Computed values

Q: What does PBEsol + non-self-consistent spin-orbit coupling on rescaled r²SCAN geometries give for a free-standing 0.48 nm thick (0001) film of MoP (P-6m2) (3 atomic layers, both faces Mo-terminated, 300 K, current along [11-20]) (remark: not checked against measurements)?
A: The ballistic conductance per unit width for a Fermi level shift of -0.2 eV is 8.58 G₀/nm, the ballistic conductance per unit width for a Fermi level shift of -0.1 eV is 7.73 G₀/nm, the ballistic conductance per unit width for a Fermi level shift of +0.1 eV is 7.96 G₀/nm and the ballistic conductance per unit width for a Fermi level shift of +0.2 eV is 8.43 G₀/nm.

Task: estimate the PBEsol on rescaled r²SCAN geometries result for an unsupported 0.72-nm-thick nanosheet with (100) faces, made of copper (Fm-3m) (thickness 4 ML, temperature 300 K, current direction [011]) (remark: not checked against measurements).
Answer: ballistic conductance per unit width for a Fermi level shift of -0.2 eV 10.4 G₀/nm, ballistic conductance per unit width for a Fermi level shift of -0.1 eV 10.7 G₀/nm, ballistic conductance per unit width for a Fermi level shift of +0.1 eV 11.8 G₀/nm and ballistic conductance per unit width for a Fermi level shift of +0.2 eV 12.3 G₀/nm

Task: estimate the PBEsol on rescaled r²SCAN geometries result for a free-standing 0.67 nm thick (110) film of Rh (Fm-3m) (5 atomic layers, with 9.8 Cl atoms/nm² adsorbed in an ordered layer on the top face, 300 K, current along [001]) (remark: not checked against measurements; functionals differ widely on its moments; the adsorbed atoms are so close that they probably repel and overlap).
Answer: ballistic conductance per unit width 12.0 G₀/nm, Sharvin conductance per unit area 1.39 ×10¹⁵ S/m², ballistic G/A as a fraction of the bulk value 0.583, conductivity relative to bulk at the same constant relaxation time 0.270 and ballistic conductance relative to the clean film along the same crystal direction 0.884

Q: What does PBEsol + non-self-consistent spin-orbit coupling on rescaled r²SCAN geometries give for an unsupported 2.9-nm-thick nanosheet with (110) faces, made of molybdenum (Im-3m) (thickness 13 ML, temperature 300 K, current direction [1-1-1]) (remark: not checked against measurements)?
A: The ballistic conductance per unit width for a Fermi level shift of -0.2 eV is 45.4 G₀/nm, the ballistic conductance per unit width for a Fermi level shift of -0.1 eV is 47.0 G₀/nm, the ballistic conductance per unit width for a Fermi level shift of +0.1 eV is 51.6 G₀/nm and the ballistic conductance per unit width for a Fermi level shift of +0.2 eV is 55.5 G₀/nm.

Q: What does r2SCAN give for a free-standing 3.99 nm thick (111) film of CoSi2 (Fm-3m) (39 atomic layers, both faces Si-terminated and cut 0.77 Å above the next Co layer, 300 K, current along [1-21]) (remark: not checked against measurements)?
A: The ballistic conductance per unit width for a Fermi level shift of -0.2 eV is 41.6 G₀/nm, the ballistic conductance per unit width for a Fermi level shift of -0.1 eV is 39.6 G₀/nm, the ballistic conductance per unit width for a Fermi level shift of +0.1 eV is 36.9 G₀/nm and the ballistic conductance per unit width for a Fermi level shift of +0.2 eV is 34.4 G₀/nm.

Q: What does PBEsol on rescaled r²SCAN geometries give for an unsupported 0.68-nm-thick nanosheet with (110) faces, made of iridium (Fm-3m) (5-atomic-layer slab, ordered N adsorption on the top side at a coverage of 9.5 × 10¹⁴ atoms/cm², conduction along [001] at 300 K) (remark: not checked against measurements)?
A: The ballistic conductance per unit width for a Fermi level shift of -0.2 eV is 7.55 G₀/nm, the ballistic conductance per unit width for a Fermi level shift of -0.1 eV is 9.39 G₀/nm, the ballistic conductance per unit width for a Fermi level shift of +0.1 eV is 8.26 G₀/nm and the ballistic conductance per unit width for a Fermi level shift of +0.2 eV is 7.78 G₀/nm.

Q: What does PBEsol on rescaled r²SCAN geometries give for an unsupported 1.35-nm-thick nanosheet with (11-20) faces, made of elemental ruthenium (P63/mmc) (thickness 10 ML, temperature 300 K, current direction [1-100]) (remark: not checked against measurements; functionals differ widely on its moments)?
A: The ballistic conductance per unit width for a Fermi level shift of -0.2 eV is 11.7 G₀/nm, the ballistic conductance per unit width for a Fermi level shift of -0.1 eV is 13.6 G₀/nm, the ballistic conductance per unit width for a Fermi level shift of +0.1 eV is 13.8 G₀/nm and the ballistic conductance per unit width for a Fermi level shift of +0.2 eV is 15.6 G₀/nm.

Q: What does PBEsol give for an unsupported 4.99-nm-thick nanosheet with (110) faces, made of cobalt monoaluminide (Pm-3m) (thickness 25 ML, temperature 300 K, current direction [001]) (remark: not checked against measurements)?
A: The ballistic conductance per unit width is 32.1 G₀/nm, the Sharvin conductance per unit area is 0.498 ×10¹⁵ S/m², the ballistic G/A as a fraction of the bulk value is 1.02 and the conductivity relative to bulk at the same constant relaxation time is 0.868.

Task: estimate the RPBE on rescaled r²SCAN geometries result for an unsupported 1.02-nm-thick nanosheet with (100) faces, made of scandium trialuminide (Pm-3m) (conduction along [010] at 300 K, ordered array of 6 chlorine adatoms per nm² on the upper face of 5 atomic layers ending in aluminum on both sides) (remark: not checked against measurements).
Answer: ballistic conductance per unit width for a Fermi level shift of -0.2 eV 6.07 G₀/nm, ballistic conductance per unit width for a Fermi level shift of -0.1 eV 5.59 G₀/nm, ballistic conductance per unit width for a Fermi level shift of +0.1 eV 6.61 G₀/nm and ballistic conductance per unit width for a Fermi level shift of +0.2 eV 7.04 G₀/nm

Task: estimate the RPBE on rescaled r²SCAN geometries result for an unsupported 0.61-nm-thick nanosheet with (110) faces, made of nickel monoaluminide (Pm-3m) (thickness 3 ML, temperature 300 K, current direction [1-10]) (remark: not checked against measurements).
Answer: ballistic conductance per unit width 7.02 G₀/nm, Sharvin conductance per unit area 0.880 ×10¹⁵ S/m², ballistic G/A as a fraction of the bulk value 0.883 and conductivity relative to bulk at the same constant relaxation time 0.834